Computed values

We ran r²SCAN with spin–orbit coupling on PaZrN3 (C2/m) and found that its spin splitting ΔE_VB is 0.00 meV, its VB spin-splitting coefficient α is 0.00 eV Å, its SOC-induced conduction-band spin splitting is 0.00 meV and its coefficient α of the linear-in-k spin splitting in the conduction band is 0.00 eV Å.

When double perovskite La2MgSnO6 is calculated with r²SCAN with spin–orbit coupling, the spin splitting ΔE_VB is 0.00 meV, the VB spin-splitting coefficient α is 0.00 eV Å, the SOC-induced conduction-band spin splitting is 0.00 meV and the coefficient α of the linear-in-k spin splitting in the conduction band is 0.00 eV Å.